1. bare α-quartz SiO2(0001), closed by siloxane bridges, adsorbed product of the step Hf(NEtMe)4 → Hf(NEtMe)3* + NEtMe*, coverage 0.70 per nm²: r2SCAN on r2SCAN+rVV10 geometries (remark: the product may have lower forms) ΔE_vac (adsorbate-covered minus adsorbate-free surface) -0.82 eV
2. F/a-HfO2 at 6.7 F atoms nm⁻², intact adsorbed H2S, at a coverage of 0.84/nm²: r2SCAN on r2SCAN+rVV10 geometries (remark: one small patch, and a learned potential made the glass; the surface is metastable, as it has a lower form) ΔE_vac (adsorbate-covered minus adsorbate-free surface) -0.46 eV
3. clean (0001) face of Al2O3 in the alpha phase, intact adsorbed Al(NMe2)3, at a coverage of 0.73/nm²: r2SCAN on r2SCAN+rVV10 geometries (remark: partly dissociated, with a bond stretched by over 18%) ΔE_vac (adsorbate-covered minus adsorbate-free surface) -0.63 eV